Computed values

Crystal & Space group & Case & Method & Remark & Result \\
\hline
LaAu & Cmcm & - & SCAN & - & calculated bandgap 0.00 eV \\
NaFe$_4$Sb$_{12}$ skutterudite & - & ε$_{biax}$ = +4.5% in the (001) plane & PBE & - & mean atomic volume 24.6 Å3/atom \\
Ga$_2$NP & P3m1 & - & PET-OMAD-S (machine-learned potential) & - & mean atomic volume 15.5 Å3/atom \\
Cd$_2$SSe & Cm & Cm chemical order, 44% hetero-pairs & Stillinger-Weber (force field) & - & mean atomic volume 26.2 Å3/atom \\
RbInBr$_4$ & P2$_1$/c & - & PET-OMat-S (machine-learned potential) & - & bulk elastic modulus 13 GPa \\
zinc-blende SiGe & F-43m & - & PBEsol+SOC & - & mean atomic volume 21.5 Å3/atom \\
HfTiZr$_2$Se$_8$ & I$\bar{4}$2m & - & PBE & - & min. optical phonon freq. at Γ (imag. as negative) -27.06 cm^-1 \\
CdSrNF & R3m & - & SevenNet-0 (machine-learned potential) & doubtful: it relaxed to a cell whose proportions differ from the given one's by over 8% & G$_{VRH}$ 13.54 GPa; isotropic Young's modulus in the Voigt–Reuss–Hill (VRH) scheme 35.77 GPa; elastic stiffness constant C$_{11}$ 100.3 GPa; elastic stiffness constant C$_{12}$ 36.38 GPa; elastic stiffness constant C$_{13}$ 12.34 GPa; elastic stiffness constant C$_{33}$ 32.24 GPa \\